Computed values

Formula  Symmetry  System  Method  Remark  Result
bare Si(100), with buckled dimers (p(2×2))  -  surface Si atom (bonded to 3 Si, and to Si of the adsorbate; 0.4 Å below the adsorbate-free surface's top heavy atom; one of 2 alike) beside intact adsorbed SiCl2, coverage 0.85 per nm²  r2SCAN ΔSCF on r2SCAN+rVV10 geometries  its lab check passed, but had no case like this; at best metastable, as a reacted form is lower  Si 2p3/2 binding energy (referenced to the vacuum level of the adsorbate-free surface, calibrated to one measured line) 104.03 eV; ΔE<sub>B</sub>(Si 2p3/2) relative to the substrate line -0.22 eV; Si 2p3/2 core-level shift excluding final-state screening, relative to the same line of the substrate -0.18 eV; final-state relaxation term in BE(Si 2p3/2) − BE(substrate Si 2p3/2) -0.04 eV
amorphous Al<sub>2</sub>O<sub>3</sub> surface bearing 7.2 OH groups per nm²  -  reaction O-H* + Si2H6 → O-SiH2(SiH3)* + H2, supercell area of 1.11 nm²  r2SCAN+rVV10  not checked against measurements; includes a surface proton's move; one patch of a glass that a learned potential made; the slab has a lower form  adsorbed-product state energy with respect to the isolated reactants -0.44 eV; E(separated products) − E(separated reactants) -0.35 eV; energy of the separated products relative to the separated reactants, with surface annealing -1.14 eV; reaction energy for desorption of the gaseous product 0.09 eV
Ru  Fm-3m  interstitial H at the intrinsic stacking fault on (111), relative to its lowest site in the bulk  PBEsol on rescaled r2SCAN geometries (VASP)  not checked against measurements  segregation energy at a site with 6 ruthenium neighbours, 2.2 Å from the fault centre 0.148 eV; segregation energy at a site with 6 ruthenium neighbours, 4.3 Å from the fault centre 0.017 eV
atomic hydrogen incorporated interstitially just below the (111)-oriented Rh surface  -  1.8 hydrogen atoms per nm², in the most stable of the sites lying 2.15 to 4.3 Å under the surface  rev-vdW-DF2  -  largest atomic displacement in the host lattice 0.05 Å; lattice distortion energy of the host 0.09 eV
the aqueous cleavage of the Ga-N bond of Ga(OH)2(H2O)-NHGa(OH)2(H2O) (a cluster model of GaN) by acetic acid  -  3 further explicit waters, etchant at 1 mol/L, a path on which the metal first binds the new group  PBE0-D3(BJ)/SMD//B3LYP-D4  this method missed its lab check; the metal has fewer neighbors than in many solids, so may react far more easily than its film; the metal may hold too few waters; ωB97M-V's barriers on metals are below measured ones; forms with a further bridge, which can be much lower, were left out  Gibbs free energy barrier at 25 °C (largest rise from the reactants or any preceding minimum) 43.8 kJ mol⁻¹; base-10 logarithm of the per-bond Eyring rate in s⁻¹ at 25 °C and an etchant concentration of 1 mol L⁻¹ 5.1
amorphous In-Ga-Zn-O (In:Ga:Zn = 2:1:3)  -  O atom (bonded to 3 In and 1 Zn; 3.70 Å from the defect) at interstitial H (charge -1; as a hydroxyl; nearest metals Zn at 2.3 Å, Zn at 2.4 Å, Zn at 2.5 Å, In at 2.5 Å and Zn at 2.7 Å)  LAK on r2SCAN geometries  such values missed their lab check; a learned potential made the glass; it may ionize in a larger cell; metals trap two of the electrons, and in HSE06 such forms are almost never as stable as charge +1; includes a lasting rearrangement of the glass  ¹⁷O quadrupolar coupling constant C_Q 1.46 MHz
zinc-blende BP  F-43m  interstitial Mg, charge +2, no free-carrier scattering  PBEsol (partly with r2SCAN force constants) + T-matrix and Boltzmann transport  the same calculation in r2SCAN missed its lab check on dopants that give free carriers; from a small supercell, whose images affect the defect strongly  lattice heat conductivity for 1 × 10¹⁷ defects per cubic centimetre at 300 K 495 W m⁻¹ K⁻¹; phonon thermal conductivity at 300 K and a defect density of 1 × 10¹⁸ cm⁻³ 486 W m⁻¹ K⁻¹; lattice thermal conductivity κ<sub>l</sub> (300 K, 1e19 defects/cm³) 424 W m⁻¹ K⁻¹; phononic thermal conductivity at 300 K with 1 × 10²⁰ defects per cubic centimeter 242 W m⁻¹ K⁻¹; phonon heat conductivity for 1 × 10²¹ defects per cubic centimeter at 300 K 95.7 W m⁻¹ K⁻¹
H-decorated O vacancy near the interface of amorphous SiO<sub>2</sub> on amorphous InGaZnO<sub>4</sub> (interface model 2)  -  6.6 Å deep in a-InGaZnO<sub>4</sub>, measured from interface 1  HSE  one site in one model; a metastable level; the glass itself may hold the carrier; the passivant doesn't stay bonded at the defect; this method missed its lab check  trap energy E<sub>T</sub> − E<sub>V</sub> for the +2/+1 transition, with respect to the a-InGaZnO<sub>4</sub> valence band 1.85 eV
a 3-atom Ru cluster on bare ZrN(100)  -  lowest form found, unreacted with the surface  GGA-PBEsol  the same calculation in r2SCAN+rVV10 missed its lab check  E<sub>b</sub>/n relative to isolated adatoms (positive = attractive) 0.54 eV; energy cost of splitting off one atom as an isolated adatom 0.91 eV; formation energy per atom relative to the bulk metal 1.86 eV; cohesive energy per atom of the adsorbed cluster, including its bonding to the surface, vs. free atoms (positive = bound) 5.91 eV
hydrolysis in liquid water of the Si–C linkage of a Si(OH)<sub>2</sub>F-CH<sub>3</sub> cluster representing a low-dielectric-constant organosilicate  -  pure water, 3 explicit water molecules added, associative alternative to the lowest pathway identified  LC-ωPBE-D3(BJ)/SMD//B3LYP-D4  this method missed its lab check  Gibbs free energy barrier at 25 °C (largest rise from the reactants or any preceding minimum) 183.9 kJ mol⁻¹
orthorhombic ordered Hf<sub>0.5</sub>Zr<sub>0.5</sub>O<sub>2</sub>  #65  Ta replacing Hf (Ta<sub>Hf</sub>)  r2SCAN with HSE06 band edges  spin-orbit coupling matters here, and is left out; less sure for a partly filled d or f shell; the carriers may be the host's own; a charge may not be stable; the host's gap may be too narrow; this method missed its lab check  transition level (0/2-) above E<sub>v</sub> 4.91 eV; transition level (0/2-) below E<sub>c</sub> 0.38 eV; triple acceptor level (2-/3-) above E<sub>v</sub> 4.99 eV; triple acceptor level (2-/3-) below E<sub>c</sub> 0.31 eV
amorphous In-Ga-Zn-O (In:Ga:Zn = 2:3:1)  -  O atom (neighbours Zn at 1.97 Å (which has 4 O), In at 2.13 Å (5 O), In at 2.25 Å (6 O), In at 2.49 Å (4 O); 2.1 Å from the defect) at an O vacancy (charge +1; the missing O was bonded to 2 In and 1 Ga; nearest metals In at 1.7 Å, Ga at 1.8 Å, In at 2.5 Å, Ga at 2.9 Å and Zn at 3.0 Å)  r²SCAN  not checked against measurements; a learned potential made the glass; this form is never the stable one in HSE06  ¹⁷O isotropic hfcc -82.0 MHz; principal ¹⁷O HFCC (smallest in magnitude) -68.0 MHz; oxygen-17 principal hyperfine parameter A of intermediate magnitude -69.0 MHz; principal ¹⁷O HFCC (largest in magnitude) -108 MHz
amorphous In-Ga-Zn-O (In:Ga:Zn = 2:1:2)  -  O atom (neighbours Ga at 1.92 Å (which has 5 O), Zn at 2.00 Å (4 O), In at 2.04 Å (5 O)), defect-free, melt-quenched sample 2, broadened by 1 eV, energy scale aligned to the experimental peak of ZnO  r2SCAN with half a core hole  not checked against measurements; a learned potential made the glass  oxygen K-edge photoabsorption cross section at peak 1 of 4 1.34 Mb; σ<sub>peak</sub> (O K-edge, 2nd of 4 peaks) 0.59 Mb; O K-edge XANES peak cross-section (peak 3 of 4) 0.57 Mb; maximum cross-section of the 4th of 4 peaks in the O K-edge absorption spectrum 0.60 Mb
oxidation of the Si–Ge bond in the SiGe cluster model Si(GeH<sub>3</sub>)F<sub>2</sub>-GeH<sub>3</sub> by HO<sub>2</sub>⁻ in water  -  with 3 extra water molecules treated explicitly, 1 mol L⁻¹ etchant, oxidation via a multistep mechanism  PBE0-D3(BJ)/SMD//B3LYP-D4  this method missed its lab check; another path, with a much lower barrier, may be taken instead; ωB97M-V's barriers for Ge and SiGe are far above those from measured etch rates  Gibbs free energy barrier at 25 °C (largest rise from the reactants or any preceding minimum) 27.7 kJ mol⁻¹; base-10 logarithm of the per-bond Eyring rate in s⁻¹ at 25 °C and an etchant concentration of 1 mol L⁻¹ 7.9
net ALD reaction MoF<sub>5</sub>(g) + 5/2 CH<sub>3</sub>CH(CH<sub>3</sub>)OH(g) → Mo(s) + 5 HF(g) + 5/2 CH<sub>3</sub>C(CH<sub>3</sub>)O(g)  -  -  r2SCAN+rVV10//rev-vdW-DF2  this method missed its lab check, putting depositions too far uphill  reaction energy (electronic) 2.99 eV; Gibbs reaction energy at 200 °C, all gases at 1 bar each 0.00 eV; Gibbs reaction energy at 300 °C, all gases at 1 bar each -0.56 eV; Gibbs reaction energy at 400 °C, all gases at 1 bar each -1.12 eV
Sr-Zr co-doped wurtzite AlN with 8.33% Sr and 8.33% Zr on the cation sites  -  fully relaxed, single Al<sub>40</sub>Sr<sub>4</sub>Zr<sub>4</sub>N<sub>48</sub> SQS  DFT-LDA  not checked against measurements  a lattice parameter 3.200 Å; c-axis lattice parameter 5.050 Å
a-TiSi<sub>2</sub>O<sub>6</sub>  -  reaction Ti-O + H2O → Ti-OH + H-O of one molecule with one Ti-O bond, single typical site, bond length 1.81 Å, target Ti coordination: 4 O, leaving O coordination: 1 Si and 1 Ti, angle to the bond at O: 155°  transition-state theory on r2SCAN+rVV10  not checked against measurements; a learned potential made the glass; other bonds change too; the attacked bond doesn't fully break; no tunnelling or back reaction  log₁₀ A (pre-exponential factor A in s⁻¹, with zero-point correction, 25 °C) 14.7; log₁₀ A (pre-exponential factor A in s⁻¹, with zero-point correction, 400 °C) 13.6; log₁₀ A (pre-exponential factor A in s⁻¹, with zero-point correction, 900 °C) 13.3
2H-MoSe2  P63/mmc  F on Se's site  DD-RSH-CAM  this method missed its lab check on levels  zero-phonon line for electron capture in charge state +1 0.83 eV; lattice relaxation energy for electron capture by the +1 charge state 0.34 eV; average vibrational quantum for electron capture by a centre of charge +1 14 meV; lower bound on the Huang–Rhys factor S for electron capture in charge state +1 24.8; classical electron capture barrier ΔE<sub>b</sub> (initial charge +1) 0.18 eV; photoluminescence peak energy for radiative recombination of a conduction-band electron with the defect in charge state +1 0.50 eV
gaseous InMe(NH2)2  -  name: diamido(methyl)indium  r2SCAN-D4//ωB97X-D3(BJ)  not checked against measurements  vertical ionization energy 8.14 eV; adiabatic electron affinity E<sub>ea</sub> 0.45 eV; vertical photodetachment energy of the anion 1.05 eV
the gas-phase dissociative ionization e⁻ + Sr(allyl)2 → Sr(allyl)⁺ + allyl + 2 e⁻  -  -  B2GP-PLYP-D3(BJ)//ωB97X-D3(BJ)  not checked against measurements  thermochemical threshold at 0 K 7.41 eV
(122) twin boundary in MnP-type NiSi  -  -  r²SCAN  -  radius of the largest sphere that contains no nucleus 2.18 Å
alpha-GeSe  Pnma  Ru on Ge's site  DD-RSH-CAM  a charge may not be stable; a further charge may be stable  lowest stable charge state -2 e
SiO<sub>2</sub>(101) (α-cristobalite, 4.9 single silanols/nm²)  -  band of the antisymmetric deformation of CH3 bonded to In (4 modes per cell) at the reacting site after the step O-H* + InMe3 → O-InMe2* + CH4, simulation cell of 1.6 nm²  GGA-PBEsol  such values missed their lab check in r2SCAN+rVV10; the product may have lower forms  ω<sub>harm</sub> (intensity-weighted mean) 1378 cm⁻¹
InGaZnO<sub>4</sub> (amorphous, quench rate = 3 K/ps)  -  O atom (bonded to 1 In, 2 Ga and 1 Zn; 2.88 Å from the defect) at an O vacancy holding one H (charge +1; as H on metal; the missing O was bonded to 1 In, 1 Ga and 2 Zn; nearest metals Zn at 1.7 Å, Zn at 1.8 Å, Ga at 2.1 Å, In at 3.0 Å and Zn at 3.2 Å)  LAK on r2SCAN geometries  such values missed their lab check; a learned potential made the glass; includes a lasting rearrangement of the glass  ¹⁷O quadrupolar coupling constant C_Q -2.22 MHz